Calculated properties

SrMnCl6 in C2/c, #15
functional: r²SCAN+U+rVV10
electron band mass: 2.00 mₑ

CaZrCl6 in C2/m, #12
functional: r²SCAN+rVV10
electron band mass: 1.90 mₑ

LiTl3Cr2Cl9 in P-3m1, #164
functional: r²SCAN+U
electron band mass: 0.96 mₑ

Ag3(SO4)F in P-43m, #215
functional: r²SCAN
electron band mass: 0.44 mₑ

Rb3NbTe3Se in R3m
functional: r²SCAN+rVV10
electron band mass: 1.10 mₑ

Sn3S4 in C2/m, #12
functional: r²SCAN+rVV10
electron band mass: 0.20 mₑ

C20H34N4O4S2 in P-1, #2
functional: r²SCAN+rVV10
electron band mass: 1.70 mₑ

Zn2Sn2As3P in C2
functional: r²SCAN+rVV10
electron band mass: 0.05 mₑ

FrNaHgSe2 in Cmme
functional: r²SCAN+rVV10
electron band mass: 0.34 mₑ

C18H17FO2S in P-1, #2
functional: r²SCAN+rVV10
electron band mass: 8.30 mₑ

La6CmO12 in R-3, #148
functional: r²SCAN
electron band mass: 3.40 mₑ

Cs4CaSn3Br12 in Im-3m
functional: r²SCAN+rVV10
electron band mass: 0.29 mₑ